Simulation summary

At the DFT-PBEsol level, a neutral nickel-on-palladium antisite defect (NiPd) in Hf$_{2}$PdNiSi$_{4}$ (Pm) (relative to the pure elements, supercell of 32 atoms) shows a formation enthalpy of 0.22 eV. At the PET-OMat-S (machine-learned potential) level, a neutral Bi vacancy (site 1 of 3) in Ba2YAg3Bi4 (P-4m2) (30-atom cell, from the pure elements) shows a formation enthalpy of 0.61 eV. At the DFT-r2SCAN level, a neutral strontium interstitial (Sr$_{\mathrm{i}}$) in SrPdF$_{6}$ (R$\bar{3}$) (relative to the pure elements, supercell of 32 atoms) shows a formation enthalpy of -7.36 eV. At the DFT-r2SCAN level, a neutral lithium-on-ruthenium antisite defect (LiRu) in LiCa$_{2}$RuO$_{6}$ (P2$_{1}$/c) (relative to the pure elements, supercell of 40 atoms) (remark: doubtful) shows a formation enthalpy of 6.55 eV. At the DFT-HSE06 level, a neutral aluminum monovacancy (VAl) (site 3 of 3) in GaAl$_{3}$Sb$_{4}$ (Cc) (relative to the pure elements, supercell of 32 atoms) (remark: doubtful: it includes the strain energy of another functional's geometry) shows a formation enthalpy of 3.48 eV. According to optB88-vdW, a neutral Se-on-Pb antisite (next to 4 Se and 2 Te) in Pb4Se3Te (Cmmm) (32-atom cell, from the pure elements) has a formation enthalpy of 2.10 eV. According to DFT-HSE06, a neutral silicon monovacancy (VSi) in PtGaSi (P4/nmm) (relative to the pure elements, supercell of 24 atoms) (remark: doubtful: it includes the strain energy of another functional's geometry) has a formation enthalpy of 1.18 eV. At the r²SCAN+SOC level, a neutral Ir vacancy in ZrTaIr2 (P4/mmm) (32-atom cell, from the pure elements) (remark: doubtful: it includes the strain energy of another functional's geometry) shows a formation enthalpy of 2.54 eV. At the DFT-HSE06 level, a neutral barium interstitial (Ba$_{\mathrm{i}}$) in BaScAsO$_{5}$ (C2/c) (relative to the pure elements, supercell of 32 atoms) shows a formation enthalpy of 1.17 eV. According to OFR2, a neutral Sc vacancy (site 2 of 3) in Sc5Ru4Ga (P4/mmm) (40-atom cell, from the pure elements) (remark: doubtful: it includes the strain energy of another functional's geometry) has a formation enthalpy of 5.14 eV. According to SevenNet-0 (machine-learned potential), a neutral lithium monovacancy (VLi) in a sheet of LiZnCl$_{3}$ (relative to the pure elements, supercell of 40 atoms) has a formation enthalpy of 3.56 eV. At the DFT-PBEsol level, a neutral selenium-on-lead antisite defect (SePb) in Li$_{2}$PbGeSe$_{4}$ (I$\bar{4}$2m) (relative to the pure elements, supercell of 32 atoms) shows a formation enthalpy of 1.86 eV. According to SCAN, a neutral zirconium monovacancy (VZr) in ZrPd$_{2}$Si$_{2}$ (I4/mmm) (relative to the pure elements, supercell of 25 atoms) (remark: doubtful: it includes the strain energy of another functional's geometry) has a formation enthalpy of 3.63 eV. According to DFT (LDA), a neutral gallium-on-nickel antisite defect (GaNi) (next to 6 Al and 2 Ga) in Ni$_{6}$GaAl$_{5}$ (Cmmm) (relative to the pure elements, supercell of 36 atoms) (remark: doubtful: it includes the strain energy of another functional's geometry) has a formation enthalpy of 1.55 eV. According to BEEF-vdW, a neutral aluminum monovacancy (VAl) (site 1 of 5) in Ru$_{2}$Co$_{2}$PtAl$_{5}$ (P4mm) (relative to the pure elements, supercell of 40 atoms) (remark: doubtful: it includes the strain energy of another functional's geometry) has a formation enthalpy of 2.21 eV. At the DFT-PBEsol level, a neutral gallium interstitial (Ga$_{\mathrm{i}}$) in In$_{7}$GaAs$_{7}$Sb (Cm) (relative to the pure elements, supercell of 32 atoms) shows a formation enthalpy of 1.67 eV.